First-principles data

transition-state theory on optB88-vdW//r2SCAN+rVV10 (no better than guessing on published processes) run on bare Ru(0001) versus amorphous HfO2 with 6.7 OH per nm², initial uptake of (cyclopentadienyl)tris(dimethylamido)hafnium after the inhibitor thiophene (100 Pa; a layer with a one-molecule gap in each cell wherever it stays), precursor at 10 Pa (remark: r2SCAN+rVV10 missed its lab check on sticking probabilities; first steps on ideal surfaces, not a film's selectivity; one patch of a glass that a learned potential made; this approach missed its lab check on selectivity; uptake on Ru(0001) may be too high) finished: log10 of the uptake rate on Ru(0001) over that on HfO2 (150 °C) = -0.7, log10 of the uptake rate on Ru(0001) over that on HfO2 (250 °C) = -2.5, log10 of the uptake rate on Ru(0001) over that on HfO2 (350 °C) = -3.8
r2SCAN-D4//ωB97X-D3(BJ) run on gaseous RuF2(NH2), name: amidodifluororuthenium (remark: not checked against measurements; a ground state's spin is unsure) finished: vertical ionization energy = 8.67 eV, adiabatic ionization energy = 8.45 eV, vertical electron affinity = 1.19 eV, adiabatic electron affinity = 1.95 eV
r2SCAN+rVV10 run on clean alpha-phase MoO3(010) substrate after CO adsorption, coverage 0.77 per nm², reacted: CO2 (with O from the surface, unbound) (remark: other products may be lower) finished: reactive adsorption energy from the gas (negative if exothermic) = -0.48 eV
PBE0-D3(BJ)//ωB97X-D3(BJ) run on gaseous SiMe3, name: trimethylsilyl radical (remark: this method's mean absolute error is over its lab check's limit) finished: adiabatic electron affinity = 0.72 eV